Computed values

Formula  Space group  System  Method  Result
InTi3N2  P63/mmc  face: (0 0 1), rich: N  r2SCAN meta-GGA  γ_(001) (most stable termination, N-rich limit) 0.92 J m-2; work function of the most stable (001) termination in the N-rich limit 3.98 eV
hexagonal AlTi4N3 (aluminum titanium nitride)  P63/mmc, no. 194  face: (0 0 1), rich: N  r2SCAN meta-GGA  γ_(001) (most stable termination, N-rich limit) 1.94 J m-2; work function of the most stable (001) termination in the N-rich limit 4.04 eV
AlZr4N3  P63/mmc  face: (0 0 1), rich: N  r2SCAN meta-GGA  γ_(001) (most stable termination, N-rich limit) 2.30 J m-2
layered hexagonal MgMoN2  -  face: (0 0 1), rich: N  r2SCAN meta-GGA  γ_(001) (most stable termination, N-rich limit) 2.73 J m-2
hexagonal HgTi3N2 (mercury titanium nitride)  P63/mmc, no. 194  face: (0 0 1), rich: N  DFT (PBEsol)  γ_(001) (most stable termination, N-rich limit) 0.82 J m-2; work function of the most stable (001) termination in the N-rich limit 4.62 eV